With LDA+SOC, we obtain for Ga2Au2Se3Te (space group No. 160) an atomic volume of 25.2 A^3/atom. Calculations on Co2RhAl3 (space group Cmmm) (on the lattice of Ru2RhAl3) with BLYP yield an electronic DOS in a window of about ±0.2 eV centered on the Fermi energy of 0.628 states/eV per atom.